hybrid DFT (HSE06) run on barium calcium aluminum oxide BaCaAl4O8 (Pm), -0.75% (100) biaxial strain finished: longest distance from Ca to its first shell of neighbours = 2.933 Å, strain normal to the (100) plane = 0.407 %
DFT (r2SCAN) run on CaFeOTe (P2_1/m), -2% (001) biaxial strain finished: longest distance from Ca to its first shell of neighbours = 2.285 Å, strain normal to the (001) plane = 0.631 %
DFT (r2SCAN) run on strontium calcium phosphide SrCaP4 (C2), P = 3 GPa finished: longest distance from Ca to its first shell of neighbours = 3.130 Å, change in volume = -6.153 %
hybrid DFT (HSE06) run on CaNaAuGeS4 (C2), -3% biaxial strain in the (010) plane finished: longest distance from Ca to its first shell of neighbours = 3.661 Å, strain normal to the (010) plane = 2.288 %
HSE06+D3 run on strontium calcium bromide Sr2CaBr6 (C2/m), uniaxial strain ε = +1.5% along [001] finished: longest distance from Ca to its first shell of neighbours = 2.942 Å, mean transverse strain = -0.301 %
DFT (r2SCAN) run on Ca3Ag4In2 (C2/m), +1.2% uniaxial strain along [100] finished: longest distance from Ca to its first shell of neighbours = 3.836 Å, mean transverse strain = -0.410 %
DFT (r2SCAN) run on titanite-type CaGe2O5 (C2/c), at 16 GPa finished: longest distance from Ca to its first shell of neighbours = 2.479 Å, change in volume = -9.169 %
DFT (r2SCAN) run on Ca2N2Br (C2/c), +1% biaxial strain in the (010) plane finished: longest distance from Ca to its first shell of neighbours = 2.733 Å, strain normal to the (010) plane = -0.880 %
DFT (r2SCAN) run on Ba3Sr2CaPd3Ag3 (C2), +1% biaxial strain in the (100) plane finished: longest distance from Ca to its first shell of neighbours = 3.597 Å, strain normal to the (100) plane = -0.691 %
DFT (r2SCAN) run on orthorhombic CaVO3 (Pnma), at 8 GPa finished: longest distance from Ca to its first shell of neighbours = 2.584 Å, change in volume = -3.618 %